RbNaLi2Se2 (P4mm) by PBEsol -> cell volume per atom 24 Å3/atom
CdNZr₂ (#63) by PBEsol -> cell volume per atom 17 Å3/atom
MoNb₃Ta₄ (#123) by PET-OMat-S (machine-learned potential) -> formation energy 0.0 eV/atom
TiVSn2O8 (Immm) by mBEEF -> formation energy -2.4 eV/atom